Computed values

1. HfPtTe4 (space group P2/m): LDA (remark: doubtful: it includes the strain energy of another functional's geometry) formation energy from the elements -0.5 eV atom⁻¹
2. FeAuNi$_{2}$ (space group R$\bar{3}$m): PBEsol cell volume per atom 13 A^3/atom
3. TaCrN$_{2}$ (space group P4/mmm): PBEsol net magnetic moment μ 0.6 μB/atom
4. CoPtNi (space group P3m1): PBE density of states within about 0.2 eV of the Fermi energy 1.143 states/eV per atom, average v$_{F}$ 3.341 10⁵ m/s, spin polarization near the Fermi level -69.96 %, largest atomic spin magnetic moment 1.893 μ_B
5. WTiRu$_{2}$O$_{8}$ (space group P2/m), +0.75% uniaxial strain along [001]: r2SCAN longest center-to-vertex distance in the Ti coordination polyhedron 2.000 Å, mean strain normal to the load axis -0.326 %
6. ordered Sc$_{0.5}$In$_{0.5}$N (space group R$\bar{3}$m), -0.8% uniaxial strain along [0001]: PBEsol cell volume per atom 12 A^3/atom
7. Hf$_{3}$Ni$_{4}$Ge$_{2}$Si$_{2}$ (space group Immm): PBE largest atomic spin magnetic moment 0.000 μ_B
8. Ga$_{3}$AsSb$_{2}$ (space group P3m1), +2% biaxial strain in the (0001) plane: LDA density of states within about 0.2 eV of the Fermi energy 0.041 states/eV per atom, ΔE vs. the undeformed cell 7.919 meV per atom, average in-plane stress (tensile positive) 2.466 GPa